Simulation summary

Formula; Symmetry; Case; Method; Remark; Result
rhombohedral La2CoNiO6; R-3; +3.6% shear strain between [11-20] and [1-100]; DFT-PBEsol; doubtful; "energy relative to the unstrained cell 2.432 meV/atom; shear stress 2.045 GPa"
AlScIn2N4; I4/mmm; at 8 GPa; DFT-r2SCAN; -; theoretical smallest direct gap 2.448 eV
monoclinic BaSrPb4Te6; C2/m; -; rev-vdW-DF2; -; volume 38 Å³ per atom
cubic Ca3PbF8; Pm-3m; +1.6% biaxial strain in the (001) plane; DFT-r2SCAN; without LO-TO splitting; top optical phonon 388 cm⁻¹
cubic CsRbTe; F-43m; -; OFR2; -; volume 53 Å³ per atom
BeZnSe2; Cm; -; HSE06+BSE; -; refractive index at 589 nm with excitons 2.741
orthorhombic TiAg2; Cmcm; -; DFT-r2SCAN; not the ground state; "density 8.666 g/cm³; mean distance to the nearest neighbour 2.855 Å; lattice constant a 8.591 Å; lattice constant b 4.958 Å; lattice constant c 4.743 Å; shortest distance from Ag to another atom 2.854 Å"
cubic BaSrSi; F-43m; -; PET-OMat-S (machine-learned potential); -; energy of formation -0.3 eV per atom